According to GGA-PBE, A15 V3Ga [Pm-3n] (remark: doubtful) has a total magnetic moment per atom of 0.19 μ_B/atom.
At the GGA-PBEsol level, the (001) surface of Ni₂Cu₃ [Immm] (film 12.7 angstroms in thickness) (remark: doubtful) shows a total magnetic moment per atom of 0.13 μ_B/atom.